DFT results

Task: estimate the HSE06 on r2SCAN geometries result for a Ga atom (bonded to 4 O; 2.76 Å from the defect) at an O vacancy holding one H (charge +1; as H on metal; the missing O was bonded to 3 Ga; nearest metals Ga at 1.8 Å, Ga at 1.9 Å, Ga at 2.8 Å, Ga at 3.5 Å and Ga at 3.7 Å) in amorphous Ga-Zn oxide (Ga:Zn = 2:1) (remark: such values missed their lab check; a learned potential made the glass; includes a lasting rearrangement of the glass).
Answer: quadrupole coupling C_Q of ⁷¹Ga 15.1 MHz

Q: What does r²SCAN give for a Ga atom (bonded to 4 O; 3.90 Å from the defect) at interstitial H (charge -1; as H on metal; nearest metals In at 1.8 Å, In at 2.2 Å, Zn at 2.8 Å, In at 3.2 Å and Ga at 3.4 Å) in a-InGaZnO (In:Ga:Zn = 3:2:1) (remark: such values missed their lab check; a learned potential made the glass; usually not the lowest form at this charge)?
A: The quadrupole coupling C_Q of ⁷¹Ga is 7.5 MHz and the field-gradient asymmetry η is 0.71.

Task: estimate the HSE06 on r2SCAN geometries result for a Ga atom (bonded to 5 O; 3.60 Å from the defect) at interstitial H (charge +1; as a hydroxyl; nearest metals Ga at 2.3 Å, Ga at 2.6 Å, Ga at 2.7 Å, Ga at 2.7 Å and Ga at 2.9 Å) in amorphous Ga2O3 (remark: such values missed their lab check; a learned potential made the glass).
Answer: quadrupole coupling C_Q of ⁷¹Ga 17.7 MHz

Q: What does HSE06 on r2SCAN geometries give for a Ga atom (with a share of the trapped electrons; neighbours O at 1.82, 1.87 and 1.99 Å; nearest metal Zn at 2.62 Å; 1.5 Å from the defect) at an O vacancy with one H 2.2 Å away (charge -1; as H on metal; the missing O was bonded to 1 Ga and 3 Zn; the metals nearest to the vacant site are Ga at 1.5 Å, Zn at 1.7 Å, Zn at 1.8 Å, Zn at 2.0 Å and Ga at 3.3 Å) in amorphous gallium-zinc oxide (1:1 Ga:Zn) (remark: such values missed their lab check; a learned potential made the glass; metals trap two of the electrons)?
A: The quadrupole coupling C_Q of ⁷¹Ga is 27.1 MHz and the field-gradient asymmetry η is 0.32.

Q: What does r²SCAN give for a Ga atom (bonded to 4 O; 3.64 Å from the defect) at interstitial H (charge +1; as a hydroxyl; nearest metals Ga at 2.4 Å, Zn at 2.5 Å, In at 2.6 Å, In at 2.8 Å and Zn at 3.4 Å) in amorphous In-Ga-Zn oxide (In:Ga:Zn = 1:4:1) (remark: such values missed their lab check; a learned potential made the glass)?
A: The quadrupole coupling C_Q of ⁷¹Ga is 17.1 MHz and the field-gradient asymmetry η is 0.56.

Task: estimate the HSE06 on r2SCAN geometries result for a Ga atom (bonded to 4 O at 1.82 to 1.92 Å) (the higher in coupling of 2 such) in amorphous indium-gallium oxide (1:2 In:Ga) (melt-quench model no. 6, without defects) (remark: such values missed their lab check; a learned potential made the glass).
Answer: quadrupole coupling C_Q of ⁷¹Ga 22.9 MHz

Task: estimate the LAK on r2SCAN geometries result for a Ga atom (bonded to 4 O; 2.75 Å from the defect) at an O vacancy (charge +2; the missing O was bonded to 2 In, 1 Ga and 1 Zn; nearest metals In at 2.3 Å, In at 2.6 Å, Zn at 2.7 Å, Ga at 2.7 Å and In at 3.4 Å) in a-InGaZnO (In:Ga:Zn = 2:3:1) (remark: such values missed their lab check; a learned potential made the glass).
Answer: quadrupole coupling C_Q of ⁷¹Ga 24.2 MHz

Q: What does r²SCAN give for a Ga atom (bonded to 4 O at 1.80 to 1.86 Å) in amorphous In-Ga oxide (In:Ga = 1:5) (defect-free, quenched sample 8) (remark: such values missed their lab check; a learned potential made the glass)?
A: The quadrupole coupling C_Q of ⁷¹Ga is 19.8 MHz and the field-gradient asymmetry η is 0.44.

Task: estimate the r²SCAN result for a Ga atom (bonded to 4 O at 1.82 to 1.87 Å) (the 2nd highest in coupling of 3 such) in a-InGaZnO (In:Ga:Zn = 4:1:1) (melt-quench model no. 5, without defects) (remark: such values missed their lab check; a learned potential made the glass).
Answer: quadrupole coupling C_Q of ⁷¹Ga 6.5 MHz and field-gradient asymmetry η 0.73

Q: What does LAK on r2SCAN geometries give for a Ga atom (bonded to 4 O; 2.71 Å from the defect) at interstitial H (charge -1; as a hydroxyl; nearest metals Zn at 2.5 Å, Ga at 2.5 Å, Zn at 2.6 Å, Ga at 2.7 Å and Zn at 2.8 Å) in amorphous gallium-zinc oxide (1:2 Ga:Zn) (remark: such values missed their lab check; a learned potential made the glass; it may ionize in a larger cell; metals trap two of the electrons, and in HSE06 such forms are almost never as stable as charge +1)?
A: The quadrupole coupling C_Q of ⁷¹Ga is 9.4 MHz.

Task: estimate the HSE06 on r2SCAN geometries result for a Ga atom (bonded to 4 O; to 5 O without the defect; 3.74 Å from the defect) at an O vacancy holding one H (charge +1; as H on metal; the missing O was bonded to 3 Ga; nearest metals Ga at 1.8 Å, Ga at 2.3 Å, Ga at 3.1 Å, Zn at 3.1 Å and Ga at 3.5 Å) in amorphous Ga-Zn oxide (Ga:Zn = 5:1) (remark: such values missed their lab check; a learned potential made the glass).
Answer: quadrupole coupling C_Q of ⁷¹Ga 23.5 MHz

Task: estimate the HSE06 on r2SCAN geometries result for a Ga atom (bonded to 4 O; to 5 O without the defect; 3.20 Å from the defect) at an O vacancy holding one H (charge -1; as H on metal; the missing O was bonded to 1 In, 1 Ga and 2 Zn; nearest metals Zn at 1.3 Å, Ga at 1.9 Å, Zn at 1.9 Å, In at 2.6 Å and Ga at 3.2 Å) in amorphous InGaZnO4 quenched at 3 K/ps (remark: such values missed their lab check; a learned potential made the glass; it may ionize in a larger cell; metals trap two of the electrons, and in HSE06 such forms are almost never as stable as charge +1).
Answer: quadrupole coupling C_Q of ⁷¹Ga -18.0 MHz

Task: estimate the HSE06 on r2SCAN geometries result for a Ga atom (neighbours O at 1.80, 1.82, 1.85 and 1.93 Å; nearest metal In at 3.00 Å; 3.06 Å from the defect) at interstitial H (charge +1; as a hydroxyl; nearest metals In at 2.5 Å, Ga at 2.5 Å, Ga at 2.7 Å, Ga at 3.1 Å and Ga at 3.1 Å) in amorphous indium-gallium oxide (1:1 In:Ga) (remark: such values missed their lab check; a learned potential made the glass; includes a lasting rearrangement of the glass).
Answer: quadrupole coupling C_Q of ⁷¹Ga 21.2 MHz and field-gradient asymmetry η 0.17